Computed values

Formula; Functional; ΔE vs. initial structure [eV]
Si: the Si(001) surface with 1 As, 1 P, 1 Si and 2 H added, structure 96e2a7; PBEsol; -2.99